Calculated properties

GGA-PBE gives Ti2Mo5 in Fmmm, no. 69 an electronic density of states near the Fermi level (within about 0.4 eV) of 0.885 states/eV per atom. GGA-PBE predicts that a neutral Co-site vacancy (V_Co) in B2 CoAl (32-atom host supercell) has an electronic density of states near the Fermi level (within about 0.4 eV) of 0.463 states/eV per atom, a spin polarization P close to the Fermi level of 2.06 %, a net spin magnetic moment per cell of 0.823 μ_B and a maximum local spin moment of 0.117 μ_B.